Computed values

Calculations on PbTe8Se7O32 (space group #1) with r²SCANh yield a net magnetization of 0.00 μB/atom.
Calculations on Sc3ZrGe3 (space group #161) with r²SCAN (remark: the magnetic order is undecided) yield a net magnetization of 0.06 μB/atom.
With r²SCANh, we obtain for InGa2AlO6 (space group C2/c) a net magnetization of 0.00 μB/atom.
With r²SCAN+rVV10, we obtain for RbEuAsSe3 (space group P21/c) (remark: the magnetic order is undecided) a net magnetization of 1.17 μB/atom.
With r²SCAN+rVV10, we obtain for Ac3In11 (space group #71) a net magnetization of 0.00 μB/atom.
Calculations on CuIn15Sb8P8 (space group C2) with r²SCAN+rVV10 yield a net magnetization of 0.00 μB/atom.
With r²SCAN+rVV10, we obtain for HgCdS2 (space group #122) a net magnetization of 0.00 μB/atom.
Calculations on larnite (Ca2SiO4) with r²SCAN+rVV10 yield a net magnetization of 0.00 μB/atom.
Calculations on K2Ti4O9 (space group C2/m) with r²SCAN+rVV10 yield a net magnetization of 0.00 μB/atom.
With r²SCAN+rVV10, we obtain for GdZnAlGe2 (space group P3m1) (remark: the magnetic order is undecided) a net magnetization of 0.00 μB/atom.
Calculations on Sc2SiSe (space group R-3m) with r²SCAN+rVV10 yield a net magnetization of 0.00 μB/atom.
Calculations on Ba2Cu2Cd2S5 (space group #12) with r²SCAN yield a net magnetization of 0.00 μB/atom.